* baddeleyite-type HfO$_2$, Ti$_{Hf}$-Y$_{Hf}$ complex, charge 0, spin 1/2, about C1 symmetry: PBEsol on HSE06 geometries (remark: a lower, rearranged state exists) sum of Hf atomic spin populations -0.02 electrons, sum of O atomic spin populations 1.03 electrons, sum of Ti atomic spin populations -0.02 electrons, sum of Y atomic spin populations 0.01 electrons
* HfZrO4 (space group Pc), Ta on Hf's site, polar orthorhombic phase, Hf and Zr in alternate (001) planes, charge -1, spin 1, about C1 symmetry: HSE sum of Hf atomic spin populations 0.06 electrons, sum of O atomic spin populations 0.50 electrons, sum of Ta atomic spin populations 1.27 electrons, sum of Zr atomic spin populations 0.17 electrons
* HfSiO$_4$ (space group I4$_1$/amd, tetragonal), N$_{O}$-Si$_{Hf}$ complex, charge -2, spin 1/2, about C1 symmetry: PBEsol on HSE06 geometries sum of Hf atomic spin populations 0.02 electrons, sum of N atomic spin populations 0.07 electrons, sum of O atomic spin populations 0.30 electrons, sum of Si atomic spin populations 0.61 electrons